DFT results

Al$_3$ScC$_3$ (space group P6$_3$/mmc), neutral Sc vacancy, 56-atom cell, from the pure elements
functional: MACE-MPA-0 (machine-learned potential)
defect formation energy: 5.64 eV

W2Nb2AsP3 (space group Fmm2), neutral W vacancy, 24-atom cell, from the pure elements
functional: GGA-PBE
remark: doubtful: it includes the strain energy of another functional's geometry
defect formation energy: 1.15 eV

SnSiO$_4$ (space group Cmmm), neutral O interstitial, 24-atom cell, from the pure elements
functional: SevenNet-l3i5 (machine-learned potential)
defect formation energy: 1.90 eV

ZnMg$_3$S$_4$ (space group Pm$\bar{3}$m), neutral Zn interstitial, 32-atom cell, from the pure elements
functional: PET-OMat-S+D3(BJ) (machine-learned potential)
defect formation energy: 2.38 eV

ZrTe$_2$ (space group P$\bar{3}$m1), neutral H at an interstitial site, 27-atom cell, Te-rich
functional: SevenNet-0 (machine-learned potential)
remark: doubtful: it includes the strain energy of another functional's geometry
defect formation energy: 0.11 eV

Pb4TeSe3 (space group Pm-3m), neutral Cu interstitial, 32-atom cell, from the pure elements
functional: DFT-LDA
remark: doubtful: it includes the strain energy of another functional's geometry
defect formation energy: 1.16 eV

Si$_5$C$_4$Ge (space group I$\bar{4}$), neutral H at an interstitial site, 40-atom cell, from the pure elements
functional: PET-MAD-S 1.6 (machine-learned potential)
defect formation energy: 1.66 eV

PtSe2, neutral Pt vacancy in a sheet, 36-atom cell, Pt-rich
functional: optB88-vdW
remark: doubtful: it includes the strain energy of another functional's geometry
defect formation energy: 3.04 eV